Simulation summary

| Crystal | Case | Functional | Remark | E_des(etch product) [eV] |
|---|---|---|---|---|
| fluorinated monoclinic ZrO₂(1̄11) surface at a F coverage of 18.0 nm⁻² | reaction Zr(NMe2)3* + F* → Zr vacancy + ZrF(NMe2)3(g) at a top Zr atom (originally bonded to 6 F; already out on the surface, 6.4 Å from its lattice site), rebuilt surface, 1.33 nm² simulation cell | HSE06-D3(BJ)//r2SCAN+rVV10 | not checked against measurements; the last uptake includes an O atom's return to its site; the surface has many rebuilt forms, and lower ones may exist; the surface is metastable, as it has a lower form | 2.92 |
| SnF₄ surface with (001) orientation | reaction Sn(OCH3)4* → Sn vacancy + Sn(OCH3)4(g) at a top Sn atom (originally bonded to 6 F), lateral cell area of 1.65 nm² | r2SCAN+rVV10 | not checked against measurements; a state may be metastable | 4.76 |
| ZnF2(101) | reaction Zn(CH3)2* → Zn vacancy + Zn(CH3)2(g) at a top Zn atom (originally bonded to 5 F), 1.32 nm² cell | RPBE//r2SCAN+rVV10 | not checked against measurements; a state may be metastable | -0.09 |
| α-AlF₃(011̄2) with an added AlF₃ monomer | reaction Al(CH3COO)2* + F* → AlF(CH3COO)2(g) at the added Al atom (originally bonded to 5 F), lateral cell area of 1.92 nm² | rev-vdW-DF2//r2SCAN+rVV10 | not checked against measurements | 3.83 |